amorphous phase of In-Ga-Zn-O with 1:2:1 cation stoichiometry, O atom (of those within 4 Å) whose 1s level changes most at an O vacancy (charge 0) by r2SCAN (remark: such values missed their lab check; a learned potential made the glass; some sites include a lasting rearrangement of the glass) → size of the quadrupole coupling C_Q of ¹⁷O (mean over the 4 sites where it's bonded to 1 In and 2 Ga) 5.52 MHz, size of the quadrupole coupling C_Q of ¹⁷O (mean over the 9 sites where it's bonded to 1 In, 1 Ga and 1 Zn) 5.12 MHz, size of the quadrupole coupling C_Q of ¹⁷O (mean over the 3 sites where it's bonded to 1 In, 1 Ga and 2 Zn) 2.37 MHz
amorphous phase of In-Ga-Zn-O with 5:1:6 cation stoichiometry, O atom (of those within 4 Å) whose 1s level changes most at an O vacancy (charge +2) by r2SCAN (remark: such values missed their lab check; a learned potential made the glass; some sites aren't minima in HSE06; some sites include a lasting rearrangement of the glass) → size of the quadrupole coupling C_Q of ¹⁷O (mean over 28 sites) 3.25 MHz, size of the quadrupole coupling C_Q of ¹⁷O (lowest of 28 sites) 0.96 MHz, size of the quadrupole coupling C_Q of ¹⁷O (highest of 28 sites) 5.88 MHz, scatter (1σ) of the size of the quadrupole coupling C_Q of ¹⁷O (over 28 sites) 1.38 MHz, size of the quadrupole coupling C_Q of ¹⁷O (mean over the 3 sites where it's bonded to 2 In and 1 Zn) 4.45 MHz, size of the quadrupole coupling C_Q of ¹⁷O (mean over the 3 sites where it's bonded to 4 In) 2.57 MHz
amorphous phase of In-Ga-Zn-O with 1:1:2 cation stoichiometry, O atom (of those within 4 Å) whose 1s level changes most at interstitial H (charge -1) by r2SCAN (remark: such values missed their lab check; a learned potential made the glass; some sites include a lasting rearrangement of the glass; most sites probably have a lower form) → size of the quadrupole coupling C_Q of ¹⁷O (mean over the 3 sites where it's bonded to 1 In and 2 Ga) 4.95 MHz, size of the quadrupole coupling C_Q of ¹⁷O (mean over the 5 sites where it's bonded to 1 In, 1 Ga and 1 Zn) 4.79 MHz
InGaZnO4 (amorphous, low density, 5.24 g/cm³), O atom (of those within 4 Å) whose 1s level changes most at an O vacancy (charge +2) by LAK on r²SCAN geometries (remark: such values missed their lab check; a learned potential made the glass; some sites aren't minima in HSE06; most sites include a lasting rearrangement of the glass) → size of the quadrupole coupling C_Q of ¹⁷O (mean over 35 sites) 4.20 MHz, size of the quadrupole coupling C_Q of ¹⁷O (lowest of 35 sites) 1.81 MHz, size of the quadrupole coupling C_Q of ¹⁷O (highest of 35 sites) 6.61 MHz, scatter (1σ) of the size of the quadrupole coupling C_Q of ¹⁷O (over 35 sites) 1.36 MHz, size of the quadrupole coupling C_Q of ¹⁷O (mean over the 3 sites where it's bonded to 2 In and 1 Ga) 4.73 MHz